Simulation summary

With PBEsol, we obtain for the V(Zr)^× defect (site 1 of 3) in ordered Hf0.25Zr0.75O2 (#8) (36-atom cell) a total magnetization of the cell of 4 μ_B and a max. atomic spin moment m_s of 0.721 μ_B.

Calculations on a neutral Hf vacancy in Hf2ZrTiO8 (C2/m) (36-atom cell) with TASK yield a total magnetization of the cell of 4 μ_B and a max. atomic spin moment m_s of 0.598 μ_B.

With PBEsol, we obtain for the Ca(Nd) defect in neodymium phosphide (#225) (1 in 16) (remark: doubtful) a total magnetization of the cell of 43.78 μ_B and a max. atomic spin moment m_s of 2.976 μ_B.

Calculations on the V(N)^× defect (next to 1 Ge) in Y6ZnGeN8 (#111) (32-atom cell) with PBEsol (remark: doubtful) yield a total magnetization of the cell of 0.333 μ_B and a max. atomic spin moment m_s of 0.024 μ_B.